Computed values

Q: What does rev-vdW-DF2 give for CH$_{3}$CH(CH$_{2}$)NC(CH$_{2}$)NCH(CH$_{3}$)CH$_{3}$(ads) on the mixed Ni–Si termination of NiSi(010) (unit cell edges b < a < c) (remark: the surface itself rearranges)?
A: The shortest bond from adsorbate C to surface Ni is 2.20 Å, the shortest bond from adsorbate N to surface Si is 1.78 Å, the shortest bond from adsorbate C to surface Si is 1.91 Å, the longest C-C bond length within the adsorbate is 1.54 Å and the longest C-N bond length within the adsorbate is 1.49 Å.